Sb2Se3(100) on Ba3Nb2O8(01-12); r²SCAN+rVV10; ideal work of separation (W_sep): 0.422 J m⁻²; minimum distance across the interface d_min: 2.23 angstrom; interface dipole: 1.00 eV
Fe2B(001) on YNi2(100); r²SCAN+rVV10; ideal work of separation (W_sep): 4.34 J m⁻²; minimum distance across the interface d_min: 1.97 angstrom; V_CPD: 1.43 eV
Ta2C(0001) on Li3Sb(111); r²SCAN+rVV10 (remark: this method failed a lab check: work of separation); ideal work of separation (W_sep): 1.66 J m⁻²
SmRh(111) on Ru(0001); r²SCAN+rVV10; ideal work of separation (W_sep): 3.70 J m⁻²; minimum distance across the interface d_min: 2.69 angstrom; V_CPD: -1.50 eV